The band of the bend of SnH bonded to three Si (2 modes per cell) at the reacting site after the step AsH3(g) → AsH2* + H* (at the two atoms of one dimer (bare Si and bare Sn)) on clean Si(001)-2×1 (2.4 nm² cell) was studied in r2SCAN+rVV10 (remark: the product may have lower forms), where its harmonic vibrational frequency of the band's lowest mode equals 454 cm-1 and its highest harmonic normal-mode frequency within the band equals 460 cm-1.

The band of the antisymmetric Hf-N stretch of N bonded to two C and Hf (mixed with the skeletal bend at N bonded to two C and Hf; rock of CH3 bonded to N; one mode per cell) at the reacting site after the step Hf(NMe2)4 → Hf(NMe2)3* + NMe2* on (2×2)-O/Ru(0001), 0.25 ML in hcp hollow sites (A_cell = 1.0 nm²) was studied in r2SCAN+rVV10 (remark: such values missed their lab check in r2SCAN+rVV10; the product may have lower forms), where its harmonic normal-mode frequency equals 529 cm-1 and its ω_harm (D in place of H) equals 456 cm-1.

Within r2SCAN, C occupying an interstitial site at the coincidence boundary between Al3Sc(111) and N-terminated TiN(111) (areal solute density 1/0.87 nm⁻², commensurate 1:4 surface cells, θ = 0°, ε(TiN) = -3.4%, -3.4%) (remark: not checked against measurements; an idealized interface, with no sites tried inside the TiN; the conductor would break within itself first) is found to have a bulk-to-free-surface segregation energy of an interstitial solute, bulk Al3Sc to Al3Sc fracture surface (negative ⇒ segregation favoured) of -0.67 eV.

the product complex of the gas-phase protolysis Ir(CH2CHCHCH2)Cp + HI → Ir(CH2CHCHCH2)I + CpH (spin-zero state) was studied in PBE0-D3(BJ)//ωB97X-D3(BJ) (remark: not checked against measurements), where its 298 K enthalpy referenced to the isolated reactants equals -70.0 kJ/mol.

Within vdW-DF2, WOCl4 on clean CoSi2(111) with a Si-Co-Si trilayer termination (0.91 intact molecules per nm²) (remark: partly dissociated, with a bond stretched by over 18%; at best metastable, as a reacted form is lower in r2SCAN+rVV10) is found to have a minimum W-Si distance between adsorbate W and surface Si of 2.59 angstrom.

the reactant complex of the gas-phase abstraction Mo((CH3)3CN)2Cl2 + SiCl3 → Mo((CH3)3CN)2Cl + SiCl4 (doublet) was studied in ωB97M-V//ωB97X-D3(BJ) (remark: not checked against measurements), where its 298 K enthalpy referenced to the isolated reactants equals -32.8 kJ/mol.

Within r2SCAN, Mg on Ga's site with added H near the interface of pseudomorphic Al0.25Ga0.75N on GaN(0001) (4.0 Å into the Al0.25Ga0.75N from interface 1, the Ga face, (0001), of GaN against Al0.25Ga0.75N) (remark: one site in one model; this method missed its lab check) is found to have a N-H bond length, charge state 0 of 1.026 angstrom, a harmonic-approximation N-H stretch wavenumber ν̃ at q = 0 of 3310 cm-1, a N-H stretch wavenumber with anharmonic correction, charge 0 of 3139 cm-1, a harmonic ν̃(N–D) for defect charge 0 of 2419 cm-1 and an anharmonic N-D stretch wavenumber at charge state 0 of 2327 cm-1.

Cadmium diffusing interstitially in cubic nickel disilicide (space group #225) was studied in r2SCAN (remark: not checked against measurements), where its Em (3D) equals 1.92 eV and its solution energy at the highest saddle point, relative to bulk Cd equals 7.05 eV.

Within r2SCAN, SiGe (F-43m) with Be on 1.56% of the Ge sites (3.7×10²⁰ cm⁻³) (ordered alloy, periodic array of neutral dopants, at the undoped r2SCAN lattice, no spin-orbit coupling) (remark: the same calculation in HSE06 missed its lab check) is found to have a hole optical mass from rigid-band filling of the pure host to the same carrier concentration of 0.317 m_0 and an unscreened plasma energy Ep for an equal density of holes in the frozen band structure of the undoped crystal of 1.78 eV.

Within r2SCAN, a nearest-neighbor N_i–V_Si pair in tetragonal diplatinum silicide (space group #139) (in a hole beside the vacant site) is found to have a relaxation volume in a 216-site supercell of 3.0 Å³, a separation between the defect atom and its nearest Si neighbour of 1.71 angstrom, a distance from the N defect atom to the center of the vacant site of 2.43 angstrom and a Bader charge of the N defect atom of -1.33 e.

Within r2SCAN+rVV10, perovskite BaZrO3 with 1 Bi for Ba and 1 K for Ba in 8 formula units (lowest arrangement found, stress-free, space group Pm) (remark: not checked against measurements) is found to have a calculated energy band gap of 3.78 eV.

Within r2SCAN+rVV10, the reaction Cl* → Cl(g) (desorption of a radical) at a surface Ga atom on otherwise clean α phase of the c(4×4) reconstruction of GaAs(001) (a neighbouring As bears nothing, the dimer is the middle one of its block, 1.28 nm² cell) (remark: not checked against measurements) is found to have a desorption energy of 3.22 eV.